First-principles data

The Au_P defect (site 4 of 5) in BeP2 (beryllium phosphide) (space group C2/c, #15) (1-in-32 replacement) was studied in DFT-r2SCAN, where its substitution energy equals 1.5 eV.